DFT results

| Formula | Theory | Remark | Result |
|---|---|---|---|
| hafnium-copper glass (60 at.% Hf and 40 at.% Cu) | r2SCAN | a learned potential made the glass; this method failed its lab check | total thermal conductivity at 600 K 8.22 W/mK |
| Zr<sub>0.62</sub>Si<sub>0.26</sub>Ti<sub>0.12</sub> glass | r2SCAN | a learned potential made the glass; this method failed its lab check | total thermal conductivity at 600 K 8.47 W/mK |
| amorphous W40Ni25P25Si10 | r2SCAN | a learned potential made the glass; this method failed its lab check | total thermal conductivity at 600 K 7.29 W/mK |
| Cu<sub>0.71</sub>Zr<sub>0.29</sub> glass | r2SCAN | a learned potential made the glass; this method failed its lab check | total thermal conductivity at 100 K 2.15 W/mK; total thermal conductivity at 150 K 3.01 W/mK; total thermal conductivity at 200 K 3.82 W/mK; total thermal conductivity at 250 K 4.60 W/mK; total thermal conductivity at 400 K 6.91 W/mK; total thermal conductivity at 500 K 8.44 W/mK |
| Mg<sub>0.61</sub>Ta<sub>0.32</sub>Ni<sub>0.07</sub> glass | r2SCAN | a learned potential made the glass; the alloy has partly unmixed; some cells are partly ordered; this method failed its lab check | total thermal conductivity at 100 K 2.08 W/mK; total thermal conductivity at 150 K 3.01 W/mK; total thermal conductivity at 200 K 3.91 W/mK; total thermal conductivity at 250 K 4.81 W/mK; total thermal conductivity at 400 K 7.54 W/mK; total thermal conductivity at 500 K 9.38 W/mK |
| amorphous Ni45Hf31P24 | r2SCAN | a learned potential made the glass; this method failed its lab check | total thermal conductivity at 600 K 6.37 W/mK |
| tungsten-silicon glass (90 at.% W and 10 at.% Si) | r2SCAN | a learned potential made the glass; some cells are partly ordered; this method failed its lab check | total thermal conductivity at 100 K 2.04 W/mK; total thermal conductivity at 150 K 2.89 W/mK; total thermal conductivity at 200 K 3.71 W/mK; total thermal conductivity at 250 K 4.52 W/mK; total thermal conductivity at 400 K 6.95 W/mK; total thermal conductivity at 500 K 8.61 W/mK |
| amorphous Zr66Ta34 | r2SCAN | a learned potential made the glass; some cells are partly ordered; this method failed its lab check | total thermal conductivity at 600 K 11.3 W/mK |
| nickel-yttrium glass (50 at.% Ni and 50 at.% Y) | r2SCAN | a learned potential made the glass; this method failed its lab check | total thermal conductivity at 600 K 8.30 W/mK |
| Ti<sub>0.58</sub>Ca<sub>0.24</sub>La<sub>0.12</sub>W<sub>0.06</sub> glass | r2SCAN | a learned potential made the glass; the alloy has partly unmixed; this method failed its lab check | total thermal conductivity at 600 K 7.82 W/mK |
| W<sub>0.49</sub>Zn<sub>0.29</sub>Al<sub>0.22</sub> glass | r2SCAN | a learned potential made the glass; some cells are partly ordered; this method failed its lab check | total thermal conductivity at 600 K 7.98 W/mK |
| W<sub>0.78</sub>Ca<sub>0.22</sub> glass | r2SCAN | a learned potential made the glass; the alloy has partly unmixed; this method failed its lab check | total thermal conductivity at 600 K 8.78 W/mK |